{"compound": "Zr5C2N3", "space_group": "R-3m", "system": "at 8 GPa", "method": "PET-OMat-S (machine-learned potential)", "volume [A^3/atom]": 12.1}